Task: estimate the PET-OMAD-S+D3(BJ) (machine-learned potential) result for S substituting for As (next to 2 Ga and 2 In) in In2GaAs3 in I-4m2 (1 in 15).
Answer: substitutional energy -0.7 eV

Task: estimate the r2SCAN+D3(BJ) result for a Si_Bi center in BiBr3 in C2/m (1 of 8 replaced).
Answer: a-axis lattice constant 7.082 angstrom, b 12.26 angstrom, cell parameter along the c axis 6.831 angstrom, mean dopant-site bond length (CN = 6) 2.574 angstrom and change in average atomic volume -2.408 %

Q: What does rev-vdW-DF2 give for Si3GeSn2 in P3m1 (remark: doubtful: it includes the strain energy of another functional's geometry)?
A: The E_form is 0.2 eV per atom.

Task: estimate the LDA result for a two-dimensional structure of ReMoS4 in Pmma (1 layer thick).
Answer: density of states within about 0.2 eV of the Fermi energy 0.508 states/eV per atom

Task: estimate the r2SCAN+rVV10 result for a two-dimensional structure of ordered Hf0.75Zr0.25Se2 in C2/m (1 layer thick).
Answer: ionization potential 5.9 eV

Task: estimate the PBEsol result for a (11-20) film of MgSiAs2 (about 10 Å thick (on the ordered crystal's own axes), with Sb for the outermost As).
Answer: ionization potential 4.6 eV

Task: estimate the LDA result for a Pb_In center (site 1 of 4) in ordered InP0.75As0.25 in P1 (1 of 16 replaced) (remark: doubtful).
Answer: net magnetic moment of the simulation cell (spin only) 0.000 μB and maximum site-projected spin moment 0.000 μB

Task: estimate the r2SCAN result for the (100) monoclinic NiNaO2 surface (7.5 Å thick layer) (remark: doubtful: the cells may differ in a second way, such as a distortion that only some of them made, so their differences needn't come from the stated change).
Answer: maximum site-projected spin moment 0.662 μB